With DFT-LDA, we obtain for a (1 0 0)-oriented surface of Sr2Ti2As2OF2 (I4/mmm, tetragonal) (slab thickness = 4.0 Å) (remark: doubtful: it includes the strain energy of another functional's geometry) a surface energy of 1.17 J/m2.
Calculations on a (11-20)-oriented surface of BaPdAgZn (R3m, rhombohedral) (slab thickness = 9.0 Å) with rev-vdW-DF2 (remark: doubtful: it includes the strain energy of another functional's geometry) yield a surface energy of 0.80 J/m2.